DFT results

gaseous AlMe(NMe2), name: (dimethylamido)(methyl)aluminium
functional: binary-encounter-Bethe (BEB) theory on Hartree-Fock orbitals with an ωB97M-V threshold
remark: not checked against measurements
electron-impact ionization rate coefficient (Maxwellian electrons, kT = 2 eV): 9.4e-16 m³/s
electron-impact ionization rate coefficient (Maxwellian electrons, kT = 3 eV): 5e-15 m³/s
electron-impact ionization rate coefficient (Maxwellian electrons, kT = 5 eV): 2.5e-14 m³/s
electron-impact ionization rate coefficient (Maxwellian electrons, kT = 10 eV): 1.1e-13 m³/s

Cu2O(100) surface bearing 5.6 bridging OH groups per nm², representing the native oxide of copper, reaction O-H* + WCl5 → O-WCl4* + HCl, 1.43 nm² slab cell, gas phase at 10 Pa
functional: transition-state theory on optB88-vdW//r2SCAN+rVV10
remark: r2SCAN+rVV10 missed its lab check on sticking probabilities; a lower, reacted state exists; an electron probably moves on adsorption; includes a rearrangement of the surface; with estimated vibrations
Arrhenius activation energy of the reaction from the adsorbed state (250 °C): 0.28 eV
log10 of the rate constant of the reaction from the adsorbed state in s⁻¹ (250 °C): 10.7

AlN, antisite N on the Al sublattice, charge 0, Cs symmetry, atom: the defect's N, with 3 N as neighbours
functional: PBEsol at r2SCAN's lattice
single-atom (Einstein) wavenumber (stiffest axis, with all other atoms held): 648 cm-1

clean (0001) facet of Ru, reaction [CH2O3S]H* + RuO4 → [CH2O3S]ORuO2(OH)* at a full inhibitor layer of methanesulfonic acid (bound by MeSO3H → CH3SO3* + ½ H2; 5.7 per nm²), 1.57 nm² slab cell, gas phase at 10 Pa
functional: transition-state theory on rev-vdW-DF2//r2SCAN+rVV10
remark: not checked against measurements; each molecule is taken to wait as the bound ion; the adsorbed precursor is ionized, so this holds only at about one per cell; with estimated vibrations
log10 of the net rate per site in s⁻¹, ignoring competing reactions (150 °C): -5.7
log10 of the net rate per site in s⁻¹, ignoring competing reactions (250 °C): -2.5
log10 of the net rate per site in s⁻¹, ignoring competing reactions (350 °C): -1.2

product complex of the gas-phase ligand exchange Nb((CH3)3CN)(N(CH3)2)3 + AlCl3 → Nb((CH3)3CN)(N(CH3)2)2Cl + Al(N(CH3)2)Cl2, calculated as a singlet
functional: ωB97M-V//ωB97X-D3(BJ)
remark: not checked against measurements
enthalpy at 298 K relative to the separated reactants: -263.2 kJ/mol

InGaZnO4 (amorphous, low density, 5.24 g/cm³), Ga atom (bonded to 4 O; 3.71 Å from the defect) at an O vacancy holding one H (charge +1; as H on metal; the missing O was bonded to 1 In and 2 Zn; nearest metals Zn at 1.8 Å, In at 2.2 Å, Zn at 2.9 Å, Ga at 3.1 Å and Ga at 3.2 Å)
functional: DFT (r2SCAN)
remark: such values missed their lab check; a learned potential made the glass
quadrupole coupling C_Q of ⁷¹Ga: 18.4 MHz
field-gradient asymmetry η: 0.51

ZnEt2 adsorbed on bare MgO(100), coverage 0.71 × 10¹⁴ cm⁻², molecular state
functional: RPBE-D3//r2SCAN+rVV10
remark: not checked against measurements
adsorption energy (negative if bound): -0.85 eV

gaseous GaF(OH)2, name: fluorodihydroxogallium
functional: ωB97X-D3(BJ)
Hirshfeld charge on the Ga atom: 0.73 e
Hirshfeld charge on the F atom: -0.32 e
Hirshfeld charge on each hydroxo ligand: -0.21 e

single W atom on Se-deficient freestanding monolayer 1H-WSe2, one Se atom removed from the top surface
functional: HSE06+rVV10 on r2SCAN+rVV10 geometries
remark: the same calculation in r2SCAN+rVV10 missed its lab check
binding energy (at its deepest site, against the free atom, positive if bound): 4.94 eV
energy relative to the free atom (at the transition state for passing through): -0.94 eV
energy relative to an adatom on the pristine sheet (at its deepest site): -3.77 eV
energy relative to an adatom on the pristine sheet (at the transition state for passing through): 0.23 eV

dried a-SiO2 slab with a free OH coverage of 1.4 nm⁻² and strained Si exposed at the surface, O atom (in C3H7O; bonded to C, and to Si of the surface; accepting an H bond from O) of reacted iPrOH (split into C3H7O (on Si) and H (on O)), 0.69 nm⁻² coverage
functional: HSE06 ΔSCF on r2SCAN+rVV10 geometries
remark: its lab check passed, but had no case like this; one small patch, and a learned potential made the glass; the surface is metastable, as it has a lower form; other products may be lower
core-level O 1s binding energy (from the vacuum level of the adsorbate-free surface, calibrated to one measured line): 538.22 eV
core-level O 1s binding-energy shift (relative to the substrate's own line): 0.06 eV

reaction MoH(EtCp)2* → MoH(EtCp)* + (EtCp)* on Mo(110)
functional: rev-vdW-DF2
remark: this method missed its lab check
activation barrier from the adsorbed reactant: 0.28 eV

clean NiSi(010) surface (indexed in Pnma with b as the shortest axis), Cl atom (bonded to Zr, and to Si of the surface) of intact adsorbed ZrCl4, 0.89 nm⁻² coverage
functional: RPBE ΔSCF on r2SCAN+rVV10 geometries
remark: not checked against measurements; the thin slab distorts; the surface is metastable, as it has a lower form; a bond of the surface opens
core-level Cl 2p3/2 binding-energy shift (relative to Cl bonded to Zr in gaseous ZrCl4, after adding the adsorbate-free surface's work function): -2.12 eV

gas-phase dissociation Mg(iPr)Cl⁻ → Mg(iPr) + Cl⁻
functional: ωB97M-V//ωB97X-D3(BJ)
remark: not checked against measurements
dissociation energy at 0 K: 1.80 eV

gaseous HfF(OH)2⁻, singlet, anion of: fluorodihydroxohafnium
functional: ωB97X-D3(BJ)
zero-point energy: 0.670 eV
lowest harmonic wavenumber: 78 cm-1
highest harmonic wavenumber: 3770 cm-1

gaseous (diethylamino)silane (SiH3(NEt2)), Si atom (bonded to 3 H and N), molecule in isolation
functional: HSE06 ΔSCF on r2SCAN+rVV10 geometries
core-level Si 2p3/2 binding energy (from the vacuum level, calibrated to one measured line): 106.57 eV
core-level Si 2p3/2 binding-energy shift (relative to Si bonded to 4 H in gaseous SiH4): -0.53 eV

lithium–gold neutral-atom pair in isolation, lowest electronic state found, relative to the separated-atom limit
functional: scalar-relativistic Hartree-Fock
remark: not checked against measurements
interaction energy (0.9 Å apart): 53.30 eV
interaction energy (1 Å apart): 34.34 eV
interaction energy (1.1 Å apart): 22.18 eV
interaction energy (1.2 Å apart): 14.36 eV
interaction energy (1.3 Å apart): 9.253 eV
interaction energy (1.4 Å apart): 5.851 eV